- a single Cu adatom on Al(111) with Ni in a quarter of its top layer: DFT (PBEsol) (remark: not checked against measurements; a lower route may have been missed; the adatom is metastable, as it's lower once it enters or rearranges the surface; the clean slab's structure differs between functionals; the added element's arrangement is assumed) hopping diffusion barrier in the easiest direction 1.566 eV, hopping diffusion barrier in the second easiest direction 1.643 eV, barrier for exchange with a surface atom 1.246 eV
- Si-H bond oxidation by H2O2 in aqueous solution (Si cluster model SiH(SiH3)F-H), 1 M etchant, +3 explicit H2O, multi-step oxidation: ωB97M-V/SMD//B3LYP-D4 (remark: this method missed its lab check) gas-phase electronic part of the Gibbs energy barrier at 25 °C 20.2 kJ/mol, continuum solvation part of the Gibbs energy barrier at 25 °C 37.5 kJ/mol, zero-point part of the Gibbs energy barrier at 25 °C 0.2 kJ/mol, thermal enthalpy part of the Gibbs energy barrier at 25 °C -3.7 kJ/mol, entropic (-TΔS) part of the Gibbs energy barrier at 25 °C 57.9 kJ/mol
- amorphous InGaZnO4 with a low mass density of 4.75 g cm⁻³, O atom (neighbours Ga at 1.81 Å (which has 4 O), Zn at 1.84 Å (3 O), Zn at 1.91 Å (4 O)), defect-free, melt-quenched sample 7, broadened by 1 eV, energy scale aligned to the experimental peak of ZnO: r²SCAN with a full core hole (remark: not checked against measurements; a learned potential made the glass) peak cross-section of the O K-edge absorption (1st of 2 peaks) 1.16 Mb, peak cross-section of the O K-edge absorption (2nd of 2 peaks) 0.42 Mb
- gaseous Se(SiH3)Cl, name: chloro(silyl)selenium: binary-encounter-Bethe (BEB) theory on G0W0 levels//ωB97X-D3(BJ) (remark: not checked against measurements) total electron-impact ionization cross section at 10 eV 0.149 Å², total electron-impact ionization cross section at 12 eV 0.732 Å², total electron-impact ionization cross section at 15 eV 2.49 Å², total electron-impact ionization cross section at 20 eV 5.70 Å², total electron-impact ionization cross section at 30 eV 9.74 Å², total electron-impact ionization cross section at 50 eV 12.3 Å²
- beta-Ga2O3 [C2/m], Fe on Ga's site next to N on O's site, charge +1, spin 5/2, on the Ga site with 6 O at a mean 2.00 Å and the O site with 3 Ga at a mean 1.87 Å, about Cs symmetry, nucleus: Fe with 5 O at 1.94 to 2.13 Å and 1 N at 2.09 Å, part of the defect and with the most spin: HSE06 hybrid DFT net spin on the atom (in its Voronoi cell) 4.276 electrons, net s spin on the atom (in its PAW sphere) 0.013 electrons, net p spin on the atom (in its PAW sphere) 0.025 electrons, net d spin on the atom (in its PAW sphere) 4.195 electrons
- alpha-quartz SiO2 [P3221], Zr on Si's site next to a vacancy of O, in its lowest form at each charge: r2SCAN meta-GGA (remark: not checked against measurements) relaxation volume (charge 0) 14.9 Å³, slope of the formation energy with tensile biaxial strain in the (001) plane (charge 0) -62 meV/%, slope of the formation energy with tensile strain under uniaxial stress along [100] (charge 0, minimum over orientations) -57 meV/%, slope of the formation energy with tensile strain under uniaxial stress along [100] (charge 0, maximum over orientations) 12 meV/%
- diplatinum silicide [I4/mmm], self-supporting film (orientation (112), thickness 0.41 nm), number of atomic layers N = 2: PBEsol + non-self-consistent spin-orbit coupling on rescaled r²SCAN geometries density of states at the Fermi level 0.429 states/(eV atom)
- (111) surface of TiN with a full NH overlayer where the next nitrogen layer would lie, B atom (bonded to 3 Cl, and to N of the surface) of intact adsorbed BCl3, surface coverage 1.08 nm⁻²: r²SCAN+rVV10 (remark: an idealized termination) shortest bond length B-Cl 1.88 Å, longest bond length B-Cl 1.92 Å, bond length B-N (to the surface) 1.54 Å, height above the adsorbate-free surface's top heavy atom 1.9 Å
- zinc blende GeSi, Cr on the Ge site (Cr(Ge)): DD-RSH-CAM (remark: unreliable, as a larger cell changes the relaxation energy greatly; this method missed its lab check on levels) relaxation energy (hole capture at charge -1) 0.22 eV
- β-Si3N4(0001) substrate with reactive-site densities of 6.0 NH2/nm² and 6.0 NH/nm², reaction N-H* + Sb(OEt)3 → N-Sb(OEt)2* + EtOH (first ligand exchange), surface cell area 1.50 nm²: rev-vdW-DF2//r²SCAN+rVV10 (remark: not checked against measurements) adsorption energy before reaction (negative if bound) -0.86 eV, reaction energy (from the separated reactants to the separated products) -0.19 eV, reaction energy (from the separated reactants to the adsorbed products, before desorption) -0.71 eV, desorption energy of the gaseous product 0.51 eV
- interstitial H close to the interface of HfO2 on the In-terminated (001) surface of InAs, 1.8 Å into the InAs from interface 1, the upper cation-terminated (001) face of InAs against HfO2, bonded to 1 O at charge +1, bonded to 1 In at charge -1: r2SCAN meta-GGA (remark: one site in one model; one charge is only metastable; the same calculation in HSE06 missed its lab check) transition level above valence band of InAs (0/-1) -0.05 eV
- amorphous indium gallium zinc oxide with an atomic ratio of In:Ga:Zn = 1:2:1, O atom (bonded to 1 In, 1 Ga and 1 Zn; 2.71 Å from the defect) at interstitial H (charge -1; as H on metal; nearest metals Ga at 1.6 Å, Zn at 2.1 Å, In at 2.8 Å, Zn at 3.0 Å and Zn at 3.2 Å): HSE06 on r²SCAN geometries (remark: such values missed their lab check; a learned potential made the glass; usually not the lowest form at this charge) quadrupole coupling C_Q of ¹⁷O 5.19 MHz
- an O vacancy with 2 N in place of 2 O beside it near the interface of amorphous SiO2 on amorphous InGaZnO4, 3.3 Å into the amorphous InGaZnO4 from interface 1: HSE06 hybrid DFT (remark: one site in one model; shallow levels aren't counted; includes a wider rearrangement of the stack; a more oxidized form may be more stable) stable charge with the Fermi level at the VBM of amorphous InGaZnO4 6 e, stable charge with the Fermi level at the CBM of amorphous InGaZnO4 0.00 e
- aqueous Si-N scission with H2PO4⁻ as the etching species (Si(CH3)3-NHSiH3 cluster for SiCN), extra explicit H2O: 3, etchant: 1 mol/L, pathway: direct, no adduct: r²SCAN-D4/SMD//B3LYP-D4 (remark: this method missed its lab check; ωB97M-V's Si-N barriers are far below those from measured etch rates) Gibbs energy barrier at 25 °C (largest rise from the reactants or any minimum reached first) 85.0 kJ/mol, log10 of the Eyring rate per bond in s⁻¹ (25 °C, 1 mol/L of etchant) -2.1
- Sb substituting for Mo in amorphous MoN, mean across local environments, one per site: PBEsol on r²SCAN geometries (remark: not checked against measurements; a learned potential made the glass; some hops differ from the host atom's; only 1 site gave a value; sites were chosen for an easy hop of the host's atom) binding energy to a neighbouring Mo vacancy (positive if they attract) 1.41 eV, activation energy of the vacancy hop relative to Mo's own (barrier difference less binding) -2.05 eV
- tungstenite (tungsten disulphide) [P63/mmc], Cl–H defect pair (Cl(S)–H(i)), 2H polytype, at the measured lattice, charge -1, Cs symmetry, local vibrational mode: the 3rd highest of 5: RPBE harmonic wavenumber 813 cm-1
- zinc blende ZnS, Al–Na defect pair (Al(Zn)–Na(Zn)), charge 0, atom: Na with 4 S at 2.54 to 2.58 Å, part of the defect: r²SCAN ΔSCF (remark: such values missed their lab check, which had only other elements) core-level Na 1s binding-energy shift (relative to Na on Zn's site at charge -1) 0.47 eV, initial-state part of the Na 1s shift (relative to Na on Zn's site at charge -1) 0.46 eV, final-state (screening) part of the Na 1s shift (relative to Na on Zn's site at charge -1) 0.01 eV
- substitutional Ga on the As site near the interface of Al2O3 on cation-terminated In0.5Ga0.5As(001), in In0.5Ga0.5As, 0.7 Å from Al2O3/In0.5Ga0.5As interface 2, lower cation-terminated In0.5Ga0.5As(001) face, site coordinated by 2 Ga and 2 In: TASK (remark: one site in one model; includes a wider rearrangement of the stack; not converged with the cell's size; its depth differs with its charge; the same calculation in HSE06 missed its lab check) transition level above valence band of In0.5Ga0.5As (0/-2) 0.71 eV
- amorphous In-Ga mixed oxide with a molar In-to-Ga ratio of 3:1, O atom (bonded to 2 In and 1 Ga at 1.95 to 2.09 Å), defect-free, melt-quenched sample 8: r2SCAN meta-GGA (remark: such values missed their lab check; a learned potential made the glass) quadrupole coupling C_Q of ¹⁷O 4.00 MHz, field-gradient asymmetry η 0.16
- rutile stannic oxide [P42/mnm], interstitial Ni atom (Ni(i)), 1 × 10^20 defects per cm^3, each with charge +2 and 2 unpaired electrons, no phonon scattering by free carriers: PBEsol (partly with r²SCAN force constants) + T-matrix and Boltzmann transport (remark: the same calculation in r2SCAN missed its lab check on dopants that give free carriers; the defect's scattering is probably a little low; leaves out scattering by the defect's spin or reorientation) mean phonon-defect scattering rate from the force-constant change alone (1.5 THz) 2.0 ns⁻¹, mean phonon-defect scattering rate from the force-constant change alone (2 THz) 8.7 ns⁻¹, mean phonon-defect scattering rate from the force-constant change alone (3 THz) 52 ns⁻¹, mean phonon-defect scattering rate from the force-constant change alone (4 THz) 62 ns⁻¹, mean phonon-defect scattering rate from the force-constant change alone (6 THz) 93 ns⁻¹, mean phonon-defect scattering rate from the force-constant change alone (8 THz) 150 ns⁻¹
- amorphous In-Ga mixed oxide with a molar In-to-Ga ratio of 2:1, O atom (bonded to 4 In; 3.99 Å from the defect) at interstitial H (charge -1; as H on metal; nearest metals In at 2.0 Å, In at 2.0 Å, Ga at 3.0 Å, Ga at 3.2 Å and In at 3.5 Å): r2SCAN meta-GGA (remark: not checked against measurements; a learned potential made the glass; usually not the lowest form at this charge; includes a lasting rearrangement of the glass; without the cell's charged background, about 0.2 eV higher per unit of positive charge; with the core hole its sign may differ) initial-state O 1s binding-energy shift (relative to its element's mean in the defect-free film) -0.29 eV, initial-state O 1s binding-energy shift (relative to the same atom without the defect) 0.01 eV
- w-aluminium nitride, Hf–S defect pair (Hf(Al)–S(N)), charge +1, spin 1/2, about Cs symmetry, nucleus: N with 4 Al at 1.96 to 1.98 Å and 1 Hf at 2.40 Å, 2.4 Å from the atom with the most spin: PBEsol on HSE06 geometries isotropic ¹⁴N hyperfine coupling a -1.01 MHz, axial ¹⁴N hyperfine coupling b (A∥ = a + 2b) 0.99 MHz, quadrupole coupling eQVzz/h of ¹⁴N 0.46 MHz, net spin on the atom (in its Voronoi cell) 0.032 electrons
- Mg3CdTe4 [P-43m], Ge on Te's site, an ordered alloy: r²SCAN+rVV10 (remark: the spin is unsure) local moment on the Ge atom (charge +1, in its PAW sphere) 0.85 μB, local moment on the Ge atom (charge 0, in its PAW sphere) 0.56 μB, local moment on the Ge atom (charge -1, in its PAW sphere) 0.28 μB
- amorphous indium gallium zinc oxide with an atomic ratio of In:Ga:Zn = 1:3:6, O atom (bonded to 2 Ga and 2 Zn; 3.87 Å from the defect) at an O vacancy holding one H (charge +1; as H on metal; the missing O was bonded to 1 Ga and 2 Zn; nearest metals Zn at 1.8 Å, Ga at 1.8 Å, Ga at 2.8 Å, Zn at 2.9 Å and Zn at 3.4 Å): LAK on r²SCAN geometries (remark: such values missed their lab check; a learned potential made the glass) quadrupole coupling C_Q of ¹⁷O -2.43 MHz
- reaction SiH2Cl2* → SiHCl2* + H* on Si-terminated C54-TiSi2(111) precovered with 3.9 (Cp) per nm², 1.82 nm² surface supercell: harmonic transition-state theory on optB88-vdW//rev-vdW-DF2 (remark: the same calculation in rev-vdW-DF2 missed its lab check on clean surfaces' barriers; the layer has a lower arrangement that the search missed; the barrier may be too high, as the path starts above the reactants' lowest state; the surface itself rearranges; the layer rearranges into a higher form than its reference, and a lower one may exist; the saddle is mainly another motion than the bond's breaking) log10 of the forward rate constant in s⁻¹ (200 °C) 1.2, log10 of the forward rate constant in s⁻¹ (300 °C) 2.9, log10 of the forward rate constant in s⁻¹ (400 °C) 4.1, log10 of the reaction probability per collision from the gas (300 °C, if the layer doesn't block it) -9.1
- amorphous Ga-Zn mixed oxide with a molar Ga-to-Zn ratio of 2:1, Zn atom (neighbours O at 1.93, 1.94, 2.21 and 2.34 Å; H at 1.75 Å; nearest metal Ga at 2.85 Å; 1.75 Å from the defect) at an O vacancy holding two H (charge +1; as H2; the missing O was bonded to 2 Ga and 2 Zn; nearest metals Ga at 2.2 Å, Ga at 2.3 Å, Zn at 2.3 Å, Zn at 2.4 Å and Zn at 3.4 Å): HSE06 on r²SCAN geometries (remark: not checked against measurements; a learned potential made the glass; the isotropic part lacks core polarization; this form is never the stable one in HSE06) isotropic ⁶⁷Zn hyperfine coupling 178 MHz, principal ⁶⁷Zn hyperfine value (smallest in size) 169 MHz, principal ⁶⁷Zn hyperfine value (middle in size) 173 MHz, principal ⁶⁷Zn hyperfine value (largest in size) 192 MHz
- wurtzite-structure GaN containing 25 at.% beryllium and 25 at.% silicon relative to total cations, unstressed, one Ga24Be12Si12N48 SQS, +P to −P along the lowest unconstrained path located, 48 f.u. switched: r²SCAN+rVV10 (remark: not checked against measurements) switching barrier 96.1 meV per formula unit
- unsupported 8-cation-layer (011) slab cleaved from ferroelectric o-Hf0.5Zr0.5O2 (Pca21), c-axis polarization, Hf and Zr occupying alternate planes, 1×2 lateral cell, adsorbed OH⁻ on the positive face and H⁺ on the negative face, each at a coverage of 3 per 75 Å²: r²SCAN+rVV10 (remark: not checked against measurements; it may have no barrier to the lower form; only metastable) mean bond length of OH bound to 2 cations (at the polarization's negative face) 2.24 Å
- a Si vacancy with added H near the interface of Si3N4 on Si(001), 3.8 Å into the Si from interface 1: r2SCAN meta-GGA (remark: one site in one model; the defect moves or rebonds away from this site; includes a wider rearrangement of the stack; not checked against measurements) binding energy (positive if bound) relative to a free H atom (charge -2 before and after) 2.25 eV
- aqueous complexation reaction [Ti(H2O)6]3+ + NH2OH = [Ti(NH2OH)(H2O)5]3+ + H2O, ligand, in any protonation state: hydroxylamine: ωB97M-V/C-PCM//B3LYP-D4 with no outer waters (remark: the same calculation in ωB97M-V/SMD missed its lab check) log10 of the binding constant at 25 °C 8.2
- monoclinic HfO2 [P21/c], C on O's site next to Sr on Hf's site, in its lowest form at each charge: HSE06 hybrid DFT (remark: the supercell may bias an open shell's anisotropy; not checked against measurements) slope of the formation energy with tensile biaxial strain in the (001) plane (charge -1, Fermi level at the valence band top) -411 meV/%, slope of the formation energy with tensile strain under uniaxial stress along [100] (charge -1, Fermi level at the valence band top) -197 meV/%
- amorphous In-Ga mixed oxide with a molar In-to-Ga ratio of 1:2, O atom (bonded to 1 In and 2 Ga; 2.21 Å from the defect) at interstitial H (charge +1; as a hydroxyl; nearest metals Ga at 2.3 Å, Ga at 2.4 Å, In at 2.8 Å, Ga at 3.0 Å and Ga at 3.0 Å): HSE06 on r²SCAN geometries (remark: such values missed their lab check; a learned potential made the glass) quadrupole coupling C_Q of ¹⁷O 4.89 MHz